Calculated properties

compound & symmetry & system & functional & remark & result & experiment \\
\hline
ordered GaTe₀.₅S₀.₅ & P4/mmm & at 3 GPa & rSCAN & - & mean Fermi velocity 9.438 10⁵ m/s & - \\
Eu2PBr & R-3m & +2% uniaxial strain along [11-20] & DFT-PBEsol & - & mean Fermi velocity 0.459 10⁵ m/s; spin polarisation near the Fermi level 95.56 %; largest spin moment on one atom 6.565 μB; energy relative to the unstrained cell 1.830 meV/atom; uniaxial stress, positive in tension 1.251 GPa & - \\
CoNi₃ & P-6m2 & +1.5% biaxial strain in the (0001) plane, other dimensions held & DFT (LDA) & - & mean Fermi velocity 2.406 10⁵ m/s; spin polarisation near the Fermi level -76.45 %; largest spin moment on one atom 1.659 μB; energy relative to the unstrained cell 8.617 meV/atom; mean in-plane stress, positive in tension 8.448 GPa & unstrained CoNi3 (Fm-3m): ordered moment 1.9 μB (for Co, neutron diffraction) \\
PdAuGa₂ & P4/mmm & - & mBEEF & doubtful & mean Fermi velocity 10.05 10⁵ m/s & - \\
Sc2ZrPd & P4/mmm & +1% biaxial strain in the (001) plane & DFT-r2SCAN & - & mean Fermi velocity 3.120 10⁵ m/s; energy relative to the unstrained cell 1.688 meV/atom; mean in-plane stress, positive in tension 1.302 GPa & - \\
aluminum arsenide & Cmcm & - & DFT (LDA) & doubtful & mean Fermi velocity 5.763 10⁵ m/s & - \\
chromium(II) sulfide & P6₃/mmc & - & DFT-r2SCAN & not the ground state; doubtful & mean Fermi velocity 2.822 10⁵ m/s & - \\
hcp Ta & P63/mmc & - & DFT (LDA) & doubtful & mean Fermi velocity 4.928 10⁵ m/s & - \\
Ni₂CuGa & P4/mmm & - & mBEEF & doubtful & mean Fermi velocity 3.991 10⁵ m/s & - \\
GaSnBi₂ & Fm-3m & - & rMS-RPBEl & doubtful & mean Fermi velocity 10.08 10⁵ m/s & - \\
CaNiO₂ & P4/mmm & - & DFT (LDA) & doubtful & mean Fermi velocity 2.262 10⁵ m/s; largest spin moment on one atom 0.317 μB & - \\
HfPo & P6₃/mmc & - & r2SCAN+SOC & - & mean Fermi velocity 2.264 10⁵ m/s & - \\